Simulation summary

Task: estimate the DFT (PBEsol) result for rhombohedral ordered In1.5Al0.5O3 [R3, No. 146] (under uniaxial strain of +1.5% in the [1-100] direction, other dimensions fixed).
Answer: computed smallest direct gap 1.710 eV